With r2SCAN+rVV10, we obtain for hexagonal Sc5Si3(10-10) on top of cubic KZnF3(110) a shortest nearest-neighbour distance across the interface of 2.02 Å and an interface dipole of -0.60 eV.

Calculations on kagome CoSn(10-10) on top of tetragonal Ba2ZnN2(001) with r2SCAN+rVV10 yield a shortest nearest-neighbour distance across the interface of 2.10 Å and an interface dipole of 2.70 eV.

With r2SCAN+rVV10, we obtain for tetragonal TiSb2(110) on top of SiO2(101) (I-42d) a shortest nearest-neighbour distance across the interface of 2.01 Å and an interface dipole of -0.18 eV.

Calculations on P63/mmc PdTe(10-10) on P63/m Ti3Se4(10-10) with r2SCAN+rVV10 yield a shortest nearest-neighbour distance across the interface of 2.52 Å and a contact potential difference Φ(PdTe) − Φ(Ti3Se4) of 1.33 eV.

With r2SCAN+rVV10, we obtain for Im-3m Cr(110) on I-42d ZnSnP2(110) a shortest nearest-neighbour distance across the interface of 2.34 Å and an interface dipole of 0.77 eV.

Calculations on fcc Pd(100) on top of orthorhombic AlInN2(010) [wurtzite (10-10)] with r2SCAN+rVV10 yield a shortest nearest-neighbour distance across the interface of 2.06 Å and an interface dipole of 0.48 eV.

Calculations on rutile RuO2(110) on top of wurtz-kesterite Ag2ZnSiS4(010) with r2SCAN+rVV10 yield a shortest nearest-neighbour distance across the interface of 1.91 Å and an interface dipole of -0.28 eV.

With r2SCAN+rVV10, we obtain for β-Mo2N(100) on top of tetragonal Pr2O2Te(102) a shortest nearest-neighbour distance across the interface of 1.94 Å and an interface dipole of 1.69 eV.

With r2SCAN+rVV10, we obtain for TiSi2(021) (Cmcm) on top of monoclinic HfS3(001) a shortest nearest-neighbour distance across the interface of 2.23 Å and an interface dipole of 0.28 eV.

Calculations on tetragonal ZrAl3(001) on top of orthorhombic PbCl2(100) with r2SCAN+rVV10 yield a shortest nearest-neighbour distance across the interface of 2.45 Å and an interface dipole of -1.67 eV.

Calculations on hexagonal MgB2(10-11) on top of half-Heusler LiZnN(110) with r2SCAN+rVV10 yield a shortest nearest-neighbour distance across the interface of 1.50 Å and an interface dipole of 0.87 eV.

Calculations on rutile RuO2(110) on top of cubic MgSe(100) with r2SCAN+rVV10 yield a shortest nearest-neighbour distance across the interface of 1.95 Å and an interface dipole of 1.04 eV.

Calculations on cubic VH2(110) on top of zircon-type HfSiO4(100) with r2SCAN+rVV10 yield a shortest nearest-neighbour distance across the interface of 1.94 Å and an interface dipole of -0.25 eV.

Calculations on cubic Co2MnGa(111) on top of benitoite-type BaTiSi3O9(0001) with r2SCAN+rVV10 yield a shortest nearest-neighbour distance across the interface of 1.92 Å and an interface dipole of -0.40 eV.

With r2SCAN+rVV10, we obtain for L12 VRh3(100) on top of tetragonal SrTiN2(001) a shortest nearest-neighbour distance across the interface of 1.95 Å and an interface dipole of 3.74 eV.

Calculations on orthorhombic Ir2Si(100) on top of cubic BaTe(100) with r2SCAN+rVV10 yield a shortest nearest-neighbour distance across the interface of 2.66 Å and an interface dipole of 1.41 eV.

With r2SCAN+rVV10, we obtain for β-W(110) on top of orthorhombic ScAlO3(100) a shortest nearest-neighbour distance across the interface of 1.95 Å and an interface dipole of 1.27 eV.

With r2SCAN+rVV10, we obtain for cubic LaMg2(111) on top of orthorhombic Cd2GeAs4(001) a shortest nearest-neighbour distance across the interface of 2.57 Å and an interface dipole of -1.23 eV.

With r2SCAN+rVV10, we obtain for fcc Ag(111) on top of orthorhombic Ca3VN3(010) a shortest nearest-neighbour distance across the interface of 2.44 Å and an interface dipole of 2.22 eV.

Calculations on P6/mmm TaB2(10-11) on Fm-3m CaF2(110) with r2SCAN+rVV10 yield a shortest nearest-neighbour distance across the interface of 2.14 Å and an interface dipole of 2.23 eV.

Calculations on orthorhombic Ca2Si(100) on top of rhombohedral B(10-11) with r2SCAN+rVV10 yield a shortest nearest-neighbour distance across the interface of 2.13 Å.

Calculations on hexagonal MnAs(10-10) on top of orthorhombic PtO2(010) with r2SCAN+rVV10 yield a shortest nearest-neighbour distance across the interface of 1.89 Å and an interface dipole of -2.38 eV.

With r2SCAN+rVV10, we obtain for cubic BaMoO3(100) on top of SiC(110) (F-43m) a shortest nearest-neighbour distance across the interface of 1.70 Å and an interface dipole of -2.22 eV.

Calculations on orthorhombic CuTe(001) on top of tetragonal AgGaS2(110) with r2SCAN+rVV10 yield a shortest nearest-neighbour distance across the interface of 3.48 Å and an interface dipole of -0.16 eV.

With r2SCAN+rVV10, we obtain for rhombohedral As(0001) on top of cubic GaAs(110) a shortest nearest-neighbour distance across the interface of 3.23 Å and an interface dipole of 0.10 eV.

With r2SCAN+rVV10, we obtain for hexagonal NbAu2(11-20) on top of trigonal Se(10-10) a shortest nearest-neighbour distance across the interface of 2.52 Å and an interface dipole of 0.19 eV.

With r2SCAN+rVV10, we obtain for bcc Nb(110) on top of rhombohedral Ba3As2O8(01-12) a shortest nearest-neighbour distance across the interface of 2.14 Å and an interface dipole of 2.45 eV.

Calculations on hexagonal Hf(10-11) on top of orthorhombic FeSe2(001) with r2SCAN+rVV10 yield a shortest nearest-neighbour distance across the interface of 2.41 Å and an interface dipole of -0.74 eV.

With r2SCAN+rVV10, we obtain for P63/mmc Er(10-10) on I-4 Cu2ZnSnS4(100) a shortest nearest-neighbour distance across the interface of 2.58 Å.

With r2SCAN+rVV10, we obtain for Im-3m Ir3Ge7(110) on Fm-3m PbSe(110) a shortest nearest-neighbour distance across the interface of 2.51 Å and an interface dipole of 0.38 eV.

With r2SCAN+rVV10, we obtain for cubic PbSe(100) on top of 6H SiC(10-10) a shortest nearest-neighbour distance across the interface of 2.00 Å.

Calculations on hexagonal ScB2(10-11) on top of β-Zr2N2S(0001) with r2SCAN+rVV10 yield a shortest nearest-neighbour distance across the interface of 1.47 Å and an interface dipole of -0.43 eV.